DFT results

SrAgHg2F8 (I-4m2) | r2SCAN meta-GGA | electron effective mass in the ab plane: 11 mₑ
Ni5Ga2Al (Cmmm) | r2SCAN meta-GGA | absorption cross section per unit volume of a small sphere in water from 400 to 700 nm: 22 μm²/μm³ | absorption cross section per unit volume of a small sphere in water from 700 to 1350 nm: 4.0 μm²/μm³